DFT results

r²SCAN run on CsRhS2 (cesium rhodium sulfide) in R-3m finished: electron eff. mass (ab plane) = 0.42 m_0, conduction-band effective mass along c = 0.70 m_0